First-principles data

| compound | system | functional | remark | nuclear quadrupole coupling constant C_Q of ¹⁷O [MHz] |
|---|---|---|---|---|
| a-In-Ga-O (cation ratio In:Ga = 1:5) | O atom (bonded to 3 Ga; 3.88 Å from the defect) at an O vacancy holding one H (charge +1; as H on metal; the missing O was bonded to 4 Ga; nearest metals Ga at 1.9 Å, Ga at 2.2 Å, Ga at 2.3 Å, Ga at 2.5 Å and Ga at 3.3 Å) | HSE06 on r2SCAN geometries | such values missed their lab check; a learned potential made the glass | 5.80 |
| a-In-Ga-O (cation ratio In:Ga = 2:1) | O atom (bonded to 2 In and 1 Ga; 2.79 Å from the defect) at an O vacancy (charge 0; the missing O was bonded to 2 In and 1 Ga; nearest metals Ga at 1.5 Å, In at 1.9 Å, In at 2.4 Å, In at 3.2 Å and Ga at 3.3 Å) | HSE06 on r2SCAN geometries | such values missed their lab check; a learned potential made the glass | 5.56 |